formula, symmetry, case, functional, remark, result
(100) tetragonal Sc2Ti2Ge2N surface, I4/mmm, thickness t = 8.0 Å, HSE06, -, N(E) within ~0.2 eV of EF 0.538 states/eV per atom
Zr2NbIn, P4/mmm, "(110) surface, 12.4 Å film", LDA (VWN), -, N(E) within ~0.2 eV of EF 1.216 states/eV per atom
Ti2V2C3N, R-3m, "(11-20) surface, 7.4 Å film", HLE17, -, N(E) within ~0.2 eV of EF 0.525 states/eV per atom
(010) orthorhombic Ta2Ni2GeSi surface, Pmc2_1, thickness t = 21.2 Å, MS-B86bl, -, N(E) within ~0.2 eV of EF 0.688 states/eV per atom
(010) monoclinic Sr2N2Cl surface, C2/c, thickness t = 4.1 Å, r2SCAN+SOC, -, N(E) within ~0.2 eV of EF 0.434 states/eV per atom
monoclinic Mn2Fe, C2/c, -, vdW-DF3-opt1, -, N(E) within ~0.2 eV of EF 1.076 states/eV per atom
(100) tetragonal TaNb2C3 surface, P4/nmm, thickness t = 7.9 Å, optB88-vdW, doubtful, N(E) within ~0.2 eV of EF 0.454 states/eV per atom
LaGa2Al4, Cmmm, -, r²SCAN, -, N(E) within ~0.2 eV of EF 0.503 states/eV per atom
(100) orthorhombic ZrAu3 surface, Pmmn, thickness t = 4.8 Å, r2SCAN+SOC, doubtful, N(E) within ~0.2 eV of EF 0.616 states/eV per atom
(001) monoclinic Sc2Zr2N3 surface, C2/m, thickness t = 16.3 Å, HSE06, -, N(E) within ~0.2 eV of EF 0.354 states/eV per atom
(101) tetragonal Mg5LaAg4 surface, P4/mmm, thickness t = 9.7 Å, r²SCAN, -, N(E) within ~0.2 eV of EF 0.519 states/eV per atom
tetragonal NpS2, P4/nmm, -, HSE06, -, N(E) within ~0.2 eV of EF 0.262 states/eV per atom; degree of spin polarisation around EF 45.54 %; maximum local spin moment 3.515 μB
(10-10) hexagonal Sc3FeIn3Ge2 surface, P-62m, thickness t = 6.1 Å, PBEsol, -, N(E) within ~0.2 eV of EF 0.602 states/eV per atom; degree of spin polarisation around EF -23.13 %; maximum local spin moment 1.891 μB
Ag2In, -, "thin film exposing the (001) face, t_film ≈ 12 Å, surface ∥ parent {0001}_hex, Au replacing the outermost In", r²SCAN, doubtful, N(E) within ~0.2 eV of EF 0.365 states/eV per atom
Hf2Zr7, P-62m, -, r2SCAN+SOC, -, N(E) within ~0.2 eV of EF 1.022 states/eV per atom
(10-10) trigonal Ba3FeSb2O6 surface, P-3m1, thickness t = 15.0 Å, HSE06, "not the ground state; doubtful: the cells may be in different spin or electronic states, so their differences needn't come from the stated change", N(E) within ~0.2 eV of EF 0.138 states/eV per atom; degree of spin polarisation around EF 8.22 %
(11-20) hexagonal MoNiCu surface, P-6m2, thickness t = 10.2 Å, LDA, -, N(E) within ~0.2 eV of EF 1.010 states/eV per atom
(100) tetragonal SrCuNiP2 surface, I-4m2, thickness t = 8.0 Å, LDA, -, N(E) within ~0.2 eV of EF 0.507 states/eV per atom
(10-11) rhombohedral Pd2NiSn4 surface, R-3m, thickness t = 7.2 Å, PBEsol, -, N(E) within ~0.2 eV of EF 0.448 states/eV per atom
(110) tetragonal TiNbWAl surface, P4mm, thickness t = 4.6 Å, r2SCAN+D3(BJ)-ATM, -, N(E) within ~0.2 eV of EF 1.032 states/eV per atom
(100) tetragonal Ti4MoC4 surface, I4/m, thickness t = 13.5 Å, PBEsol, -, N(E) within ~0.2 eV of EF 0.509 states/eV per atom
Co2Pd2Ni, R3m, "(11-20) surface, 7.8 Å film", HSE06, "doubtful: the run may have ended in a false, metastable or unconverged electronic or spin state", N(E) within ~0.2 eV of EF 0.244 states/eV per atom; degree of spin polarisation around EF -4.20 %; maximum local spin moment 2.268 μB
(110) cubic V3Ru surface, Fm-3m, thickness t = 10.4 Å, HISS, -, N(E) within ~0.2 eV of EF 0.610 states/eV per atom
TiRuSi, Pnma, "(100) surface, 12.1 Å film", HISS, -, N(E) within ~0.2 eV of EF 0.470 states/eV per atom
(100) tetragonal YPdBC surface, P4/nmm, thickness t = 7.4 Å, PBEsol, -, N(E) within ~0.2 eV of EF 0.249 states/eV per atom
(100) tetragonal RhPdAs surface, P4/nmm, thickness t = 5.8 Å, PBEsol, -, N(E) within ~0.2 eV of EF 0.584 states/eV per atom
CaFe2SiP, -, "(100) film, about 8 Å thick, with Ba for the outermost Ca", PBEsol, -, N(E) within ~0.2 eV of EF 0.879 states/eV per atom; degree of spin polarisation around EF -36.74 %; maximum local spin moment 1.554 μB
(110) tetragonal Nb2MoZn surface, P4/mmm, thickness t = 4.6 Å, TASK, -, N(E) within ~0.2 eV of EF 1.243 states/eV per atom
rhombohedral MgSc2Au4In, R-3m, -, AM05, -, N(E) within ~0.2 eV of EF 0.477 states/eV per atom
(100) orthorhombic Ni3Al2 surface, Fdd2, thickness t = 6.3 Å, r²SCAN, -, N(E) within ~0.2 eV of EF 0.635 states/eV per atom
(11-20) trigonal Mg2Pd3Sb surface, P-3m1, thickness t = 9.1 Å, PBEsol, -, N(E) within ~0.2 eV of EF 0.347 states/eV per atom
(001) orthorhombic In3Te surface, Pnma, thickness t = 9.7 Å, WC, doubtful, N(E) within ~0.2 eV of EF 0.396 states/eV per atom